Zr2Co3NiSi4 [C222]
functional: PET-OMat-S (machine-learned potential)
volume: 13.6 Å³/atom

Sn2PbBaO6 [Amm2]
functional: HSE06@PBE
computed smallest valence-to-conduction band gap at the same k-point: 2.782 eV

ZnSiS [P3m1], lattice parameters set to HgSiS values
functional: HSE06 hybrid DFT
computed smallest valence-to-conduction band gap at the same k-point: 1.257 eV

Fe7Si2O12 [C2/c]
functional: rMS-RPBEl
computed band gap E_g: 0.00 eV

Cd3Zn2STe4 [R3m]
functional: HISS
volume: 30.3 Å³/atom

Pt5Gd2Si2 [P4/mmm]
functional: r2SCAN meta-GGA
B_0: 162 GPa

Mg4CdZnS6 [P2/m], at 4 GPa
functional: r2SCAN meta-GGA
hole eff. mass (directional harmonic avg.): 0.758 m0

BaCu2P2 [P4/nmm], +3% biaxial strain in the (001) plane
functional: MACE-MPA-0 (machine-learned potential)
total energy per atom referenced to zero strain: 12.26 meV atom⁻¹
mean in-plane normal stress in the tension-positive convention: 3.433 GPa

Sc2CoO [R-3m]
functional: r2SCAN+rVV10
volume: 13.4 Å³/atom

CS2 (carbon disulfide) [P42/mnm], under 6 GPa pressure
functional: evGW0@r2SCAN
computed band gap E_g: 3.73 eV

Bi2SSe2 [C2/m], under 0.5 GPa pressure
functional: r2SCAN+D3(BJ)
computed smallest valence-to-conduction band gap at the same k-point: 1.255 eV

TaVSi6C8 [Pm], -3% uniaxial strain along [100]
functional: r2SCAN meta-GGA
computed band gap E_g: 0.00 eV

AlNaSe2 [I-42d]
functional: HSE06 hybrid DFT
computed smallest valence-to-conduction band gap at the same k-point: 3.635 eV
hole eff. mass (directional harmonic avg.): 0.591 m0

SnLi2RbCsO4 [P-1]
functional: mBJ
remark: doubtful
hole eff. mass (directional harmonic avg.): 5.210 m0

PtRbCsCl4Br2 [I-4m2]
functional: HSE06 hybrid DFT
volume: 32.3 Å³/atom

Cr2Hf3C2N3 [R3m]
functional: DFT (PBEsol)
volume: 10.5 Å³/atom

K2NiF4-type NiLa2O4, +2% (001) biaxial strain
functional: r2SCAN meta-GGA
unit-cell edge length a: 3.962 Å
c-axis lattice parameter: 12.30 Å
volumetric mass density: 6.889 g/cm3
mean nearest-neighbour distance: 2.128 Å
minimum distance from O to its nearest neighbors: 1.981 Å
distance from O to its farthest first-shell neighbor: 2.291 Å
experiment: unstrained NiLa2O4 (Fmmm): density 7.02 g/cm³ (powder, 298 K, from literature cell parameters, X-ray density); unstrained NiLa2O4 (K2MgF4 type, I4/mmm): a = 3.855, c = 12.652 Å

AsTaO4 [P-4m2]
functional: DFT (PBEsol)
electron effective mass m*: 0.47 m0

Co4Ir3 [Immm]
functional: DFT-LDA
magnetization M: 0.39 μB/atom

SrB2O4 (strontium metaborate) [Cccm]
functional: r2SCAN meta-GGA
volumetric mass density: 3.810 g/cm3
mean nearest-neighbour distance: 1.637 Å
unit-cell edge length a: 4.057 Å
lattice parameter b: 8.601 Å
c-axis lattice parameter: 8.654 Å
⟨d⟩ from the Sr site to its 8 NNs: 2.609 Å

Al3Ru4Nb [I4/mmm]
functional: HSE06 hybrid DFT
remark: doubtful: it includes the strain energy of another functional's geometry
relative energy vs. P4/mmm ordering: 18.53 meV atom⁻¹

Ga5Sb2AsSe3 [Pmm2]
functional: DFT (PBEsol)
computed band gap E_g: 0.22 eV

Sn2As2Te5 [P-3m1], -0.5% biaxial strain in the (0001) plane
functional: TASK
computed band gap E_g: 0.25 eV

Al5NiRu4 [C2/m], under uniaxial strain of -1.5% in the [010] direction
functional: DFT (PBEsol)
near-Fermi-level density of states (DOS, window half-width ≈ 0.2 eV): 0.538 states/eV per atom
total energy per atom referenced to zero strain: 2.823 meV atom⁻¹
uniaxial tensile stress (negative in compression): -4.635 GPa